Simulation summary

At the DD-r2SCAN level, silicon-site mercury in α-quartz silicon(IV) oxide (#154) (N↑ − N↓ equivalent to 1 μB at q = +1 and 0 μB at q = 0) (remark: it has rearranged away from the named sites; the same atoms are lower as another defect; such values missed their lab check) shows a relaxation energy (charge +1, from the geometry of charge 0) of 1.23 eV, a Huang Rhys factor (charge +1, from the geometry of charge 0) of 43, an effective phonon energy (charge +1, along the +1/0 configuration coordinate) of 22 meV, a relaxation energy (charge 0, from the geometry of charge +1) of 1.35 eV, a Huang Rhys factor (charge 0, from the geometry of charge +1) of 42 and an effective phonon energy (charge 0, along the +1/0 configuration coordinate) of 26 meV. At the HSE06 level, hafnium-site technetium in m-hafnium(IV) oxide (N↑ − N↓ equivalent to 1 μB at q = -4 and 0 μB at q = -5) (remark: one charge is never the lowest (negative U); such values missed their lab check) shows a relaxation energy (charge -4, from the geometry of charge -5) of 0.86 eV, a Huang Rhys factor (charge -4, from the geometry of charge -5) of 23, an effective phonon energy (charge -4, along the -4/-5 configuration coordinate) of 29 meV, a relaxation energy (charge -5, from the geometry of charge -4) of 0.81 eV, a Huang Rhys factor (charge -5, from the geometry of charge -4) of 22 and an effective phonon energy (charge -5, along the -4/-5 configuration coordinate) of 28 meV.